Sc₂BiSbSe₄Te₂, two-dimensional crystal, under an in-plane biaxial strain of +1% by PBEsol (remark: doubtful) → electron affinity χ 3.49 eV
BiAsSeTe₂, two-dimensional crystal by r²SCAN → electron affinity χ 4.60 eV